Computed values

r²SCAN gives the CuAl2-type FeSn$_{2}$(110) surface a surface energy of 0.78 J/m².
r2SCAN+rVV10 gives Sb$_{4}$SiSe$_{8}$ in F$\bar{4}$3m, No. 216 a density of 5.09 g/cm³, an energy above competing phases of 39 meV/atom and a cohesive energy of 3.19 eV/atom.